Q: What does DFT-LDA give for ordered Ge0.25Sn0.75 (I-42d, No. 122)?
A: The calculated E_gap is 0.00 eV.

Task: estimate the HSE06 hybrid DFT result for BiSbIn2S6 (Pm, No. 6).
Answer: calculated E_gap 1.55 eV

Task: estimate the r2SCAN+D3(BJ) result for Al2Ca2Se5 (P-3m1, No. 164) (biaxially strained by +1% in the (0001) plane).
Answer: calculated E_gap 1.30 eV

Q: What does optPBE-vdW give for HfSSe (C2/m)?
A: The calculated E_gap is 0.59 eV.